Computed values

amorphous Si₃N₄ surface with 4.3 NH₂ nm⁻² and 4.3 NH nm⁻², reaction N-H* + BCl3 → N-BCl2* + HCl, supercell area 1.16 nm², p_gas = 10 Pa / transition-state theory on ωB97M-V//r2SCAN+rVV10 (remark: r2SCAN+rVV10 missed its lab check on sticking probabilities; its edge-sharing tetrahedra may be unusually reactive; one patch of a glass that a learned potential made; the slab has a lower form) / log10 of the reaction probability per collision (250 °C) 0.0
Nb (columbium) (#229), C–vacancy complex / r2SCAN+rVV10 on rescaled r2SCAN geometries (remark: not checked against measurements) / log10 of the vacancies per host atom needed to trap half of the C (100 °C) -6.6 / log10 of the vacancies per host atom needed to trap half of the C (400 °C) -4.0 / log10 of the vacancies per host atom needed to trap half of the C (800 °C) -2.9
gas-phase reaction Hf(CH3O)3Cp + cyclo[CH2SiH2CH2SiH2] → Hf(CH2SiH2CH2SiH2OCH3)(CH3O)2Cp, second reactant: a molecular model of a carbosilane ring of two Si; surface modeled: a low-k organosilicate / transition-state theory with Eckart tunneling on PW6B95-D3(BJ)//ωB97X-D3(BJ) (remark: not checked against measurements) / log10 of the rate constant in cm³ molecule⁻¹ s⁻¹ (100 °C, high-pressure limit) -23.4 / log10 of the rate constant in cm³ molecule⁻¹ s⁻¹ (200 °C, high-pressure limit) -22.1 / log10 of the rate constant in cm³ molecule⁻¹ s⁻¹ (300 °C, high-pressure limit) -21.2 / log10 of the rate constant in cm³ molecule⁻¹ s⁻¹ (400 °C, high-pressure limit) -20.5
InF₃(011̄2), reaction In(hfac)3* → In vacancy + In(hfac)3(g) at a top In atom (originally bonded to 6 F), periodic surface cell, 1.17 nm² in area / ωB97M-V//r2SCAN+rVV10 (remark: not checked against measurements; a state may be metastable; crowded by its periodic images) / desorption energy of the etch product 2.75 eV
O-site N dopant in amorphous InGaZnO (In/Ga/Zn = 2/2/1), at the oxygen site bound to gallium at 1.83 and 1.99 Å and to indium at 2.14 Å before defect formation / r2SCAN meta-GGA (remark: a learned potential made the glass; not checked against measurements, and a related check on crystals missed; a single hole may be bound too weakly; one site in one model) / transition level below conduction band (+1/0) 1.14 eV / transition level below conduction band (0/-1) 0.28 eV / transition level above valence band (+1/0) 0.13 eV / transition level above valence band (0/-1) 0.99 eV
the gas-phase reaction YCl3(C2H4) → YCl3 + C2H4 / a collision-limit estimate on ωB97M-V//PBE0-D3(BJ) (remark: not checked against measurements) / log10 of an upper bound on the high-pressure rate constant in s⁻¹ (200 °C) 8.1 / log10 of an upper bound on the high-pressure rate constant in s⁻¹ (300 °C) 9.6 / log10 of an upper bound on the high-pressure rate constant in s⁻¹ (400 °C) 10.6
Al(CH₃)F₂ adsorbed on the (110) facet of Al₃Ta with Al as the terminating layer / r2SCAN+rVV10//rev-vdW-DF2 (remark: the same calculation in rev-vdW-DF2 missed its lab check on binding energies) / harmonic free energy of adsorption at 10 Pa (200 °C) -1.06 eV / harmonic free energy of adsorption at 10 Pa (300 °C) -0.79 eV / harmonic free energy of adsorption at 10 Pa (400 °C) -0.53 eV
gas-phase protolysis MoH2Cp2 + N2H4 → MoH2(NH2NH)Cp + CpH / transition-state theory with Eckart tunneling on PBE0-D3(BJ)//ωB97X-D3(BJ) (remark: the same calculation in ωB97M-V missed its lab check on rates) / log10 of the rate constant in cm³ molecule⁻¹ s⁻¹ (100 °C, high-pressure limit) -35.6 / log10 of the rate constant in cm³ molecule⁻¹ s⁻¹ (200 °C, high-pressure limit) -31.1 / log10 of the rate constant in cm³ molecule⁻¹ s⁻¹ (300 °C, high-pressure limit) -28.2 / log10 of the rate constant in cm³ molecule⁻¹ s⁻¹ (400 °C, high-pressure limit) -26.0
Si_Zn with added H near the a-Al₂O₃/a-InGaZn₄O₇ interface, within non-crystalline InGaZn₄O₇, 2.6 Å from interface no. 1 / HSE06 hybrid DFT (remark: one site in one model; not checked against measurements) / binding energy (positive if bound) relative to interstitial H 6.9 Å into the amorphous InGaZn4O7 (Fermi level at the CBM of amorphous InGaZn4O7) -0.53 eV
SiH3(NiPr2) adsorbed on bare Cu(111), coverage 1.14 per nm², intact / rev-vdW-DF2 (remark: the same calculation in r2SCAN+rVV10 missed its lab check; at best metastable, as a reacted form is lower in r2SCAN+rVV10) / adsorption energy (negative if bound) -0.80 eV
N-Si2 dangling bond near the polar GaN/Si₃N₄ interfaces, 1.8 Å into the amorphous Si3N4 from interface 2, the N face, (000-1), of GaN against Si3N4, total charge 0, reaction: N-H → bare N + H on a nearby anion / r2SCAN meta-GGA (remark: one path at one site in one model; only H's modes are counted; not checked against measurements) / zero-point correction to the forward barrier (with hydrogen) -0.139 eV / zero-point correction to the forward barrier (with deuterium) -0.098 eV / zero-point correction to the reverse barrier (with hydrogen) -0.156 eV / zero-point correction to the reverse barrier (with deuterium) -0.110 eV / zero-point correction to the reaction energy (with hydrogen) 0.016 eV / zero-point correction to the reaction energy (with deuterium) 0.012 eV
Si₃₆N₂₂C₂₈H₅₄ model of a-SiCN:H at 39 at% H, reaction Si-CH3 + H2O → Si-OH + CH4 of one molecule with one Si-CH3 bond, average of 3 typical bonds / r2SCAN on r2SCAN+rVV10 geometries (remark: barely checked against measurements; the glass is a bond-switching model; probably about 0.2 eV too low, to judge by coupled cluster on molecules) / transition-state energy (relative to the free gas and the empty glass) 2.04 eV / activation barrier (from the molecule's lowest state beside the bond) 2.40 eV
Si(100)-(2×1):Cl with one Cl per dimer atom, etch step (*Ge)(*Si)(*SiCl)SiCl + HCl(g) → (*Ge)(*SiCl)SiCl2 + *SiH (HCl breaking the Si-Si back bond; Ge in place of one of the site's Si neighbours), simulation box with 1.18 nm² in-plane area / r2SCAN+rVV10 (remark: not checked against measurements) / adsorption energy before reaction (negative if bound) -0.17 eV / reaction energy (from the separated reactants to the product) 0.09 eV
amorphous Ta₂O₅ with 4.7 OH/nm², MoO2Cl2 adsorbed on a full inhibitor layer of aniline (bound by aniline + OH* → C6H6N* + H2O; 3.9 per nm²), less one molecule per cell,, 1.27 nm² of surface per supercell / transition-state theory on r2SCAN+rVV10 (remark: not checked against measurements; one patch of a glass that a learned potential made; the slab has a lower form; with estimated vibrations) / Arrhenius activation energy of molecular desorption (400 °C) 0.63 eV / log10 of the prefactor of molecular desorption in s⁻¹ (400 °C) 17.7 / log10 of the rate constant of molecular desorption in s⁻¹ (250 °C) 11.6 / log10 of the rate constant of molecular desorption in s⁻¹ (400 °C) 13.0
CH₃NN adsorbate on Pt(111) / optB88-vdW//rev-vdW-DF2 (remark: the same calculation in rev-vdW-DF2 missed its lab check) / formation energy (against CH4(g), NH3(g) and H2(g)) 2.23 eV
monoclinic gallium sesquioxide, O–O defect pair (Oᵢ–Oᵢ), charge -1, spin 1/2, about Ci symmetry, nucleus: O with 1 O at 1.30 Å and 1 Ga at 1.97 Å, part of the defect and with the most spin, mean of 2 alike / DD-PBE0 on HSE06 geometries (remark: this charge is never the stable one) / isotropic ¹⁷O hyperfine coupling a -43.6 MHz / axial ¹⁷O hyperfine coupling b (A∥ = a + 2b) -82.6 MHz / net spin on the atom (in its Voronoi cell) 0.448 electrons
step in which adsorbed MoO₂Br₂ and adsorbed Al react to give adsorbed MoO₂Br and adsorbed AlBr on Mo(111) / r2SCAN+rVV10//rev-vdW-DF2 (remark: this method puts whole depositions too far uphill) / reaction energy (each species adsorbed separately) -0.05 eV
a single Rh adatom at an A step (with a square microfacet), with Mn in every second site of its edge, of Rh(111) / r2SCAN+rVV10 (remark: this method missed its lab check on metal adatoms; the adatom is metastable, as it's lower once it enters or rearranges the surface; the added element's arrangement is assumed) / adsorption energy at the step's foot, from the free atom (negative if bound) -5.395 eV
electron-attachment-induced fragmentation of vapor-phase CFBrI₂ into CFI₂⁻ and neutral Br / r2SCAN-D4//ωB97X-D3(BJ) (remark: not checked against measurements) / thermochemical threshold energy at 0 K -0.17 eV
anatase TiO₂ supercell of 16 formula units with 1 Ti replaced by Sr and 1 O vacancy, Pm-symmetry configuration, lowest in energy of those found, stress σ = 0 / GGA-PBEsol (remark: not checked against measurements) / lowest zone-center optical phonon (47-atom cell, no LO-TO splitting) 33 cm-1 / highest zone-center optical phonon (47-atom cell, no LO-TO splitting) 907 cm-1
amorphous InGaZnO4 of low density (5.24 g/cm³), O atom (bonded to 2 In and 1 Ga; to 2 In, 1 Ga and 1 Zn without the defect; 3.06 Å from the defect) at an O vacancy holding two H (charge +2; as one H on metal and a hydroxyl; the missing O was bonded to 2 In and 1 Ga; nearest metals Ga at 1.8 Å, In at 2.3 Å, In at 2.4 Å, Ga at 3.2 Å and In at 3.4 Å) / HSE06 on r2SCAN geometries (remark: such values missed their lab check; a learned potential made the glass) / quadrupole coupling C_Q of ¹⁷O 3.49 MHz
Si(001)-(2×1) with all other surface sites capped by H, reaction AsH2C(CH3)3(g) → AsHC(CH3)3* + H* (dissociative adsorption) at the two atoms of one dimer (bare Ge and bare Ge), slab model with a 2.36 nm² lateral cell / HSE06-D3(BJ)//r2SCAN+rVV10 (remark: r2SCAN+rVV10 missed its lab check on barriers) / activation barrier (from the adsorbed state) 0.71 eV / transition-state energy (relative to the separated reactants) -0.76 eV / reverse barrier 1.53 eV
MgO (Fm-3m), (210) surface, 15.9 Å slab, cut between atomic planes 0.94 Å apart, with Mg and O outermost on both sides, reconstructed in a cell of 4.20 × 9.38 Å, for the O atom 1.80 Å below the outermost atom / r2SCAN meta-GGA / Bader charge -1.66 e / shortest O-Mg distance 1.987 Å
a-In-Zn-O (cation ratio In:Zn = 1:3), O atom (bonded to 2 In and 2 Zn; 2.71 Å from the defect) at an O vacancy holding one H (charge -1; as H on metal; the missing O was bonded to 1 In and 3 Zn; nearest metals Zn at 1.5 Å, Zn at 2.0 Å, Zn at 2.1 Å, In at 2.1 Å and In at 3.5 Å) / r2SCAN meta-GGA (remark: not checked against measurements; a learned potential made the glass; it may ionize in a larger cell; metals trap two of the electrons, and in HSE06 such forms are almost never as stable as charge +1; without the cell's charged background, about 0.2 eV higher per unit of positive charge; with the core hole its sign may differ) / initial-state O 1s binding-energy shift (relative to its element's mean in the defect-free film) 0.39 eV / initial-state O 1s binding-energy shift (relative to the same atom without the defect) 0.12 eV